Sn₂ScTaO₆ [#225] | SevenNet-l3i5 (machine-learned potential) | volume per atom: 13.6 Å³ per atom